DFT results

Calculations on Ti3AuZn2 (No. 123) with r2SCAN yield a plasma frequency of 4.47 eV, an RMS Fermi velocity of 4.87 ×10⁵ m/s, a λ × ρ_0 of 12.6 ×10⁻¹⁶ Ω m², a minimum plasma energy ħω_p of 2.89 eV, a Drude plasma energy (maximum over directions) of 5.07 eV and a product of bulk resistivity and mean free path (ρ_0λ) along the optimal axis of 9.87 ×10⁻¹⁶ Ω m². Calculations on ScZr3Sn (P-1) with r2SCAN yield an elastic stiffness C45 of -5.2 GPa, an elastic stiffness C46 of -5.2 GPa and an elastic stiffness C56 of -4.5 GPa.